HSEsol run on CsCrI3 (cesium chromium triiodide) (space group Pbcn, #60), substitutional tellurium on the iodine site (site 1 of 2), 1 in every 24 substituted (remark: doubtful) finished: computed largest eigenvalue gap in the neighborhood of the Fermi level = 0.803 eV, computed energy gap between occupied and unoccupied states = 0.803 eV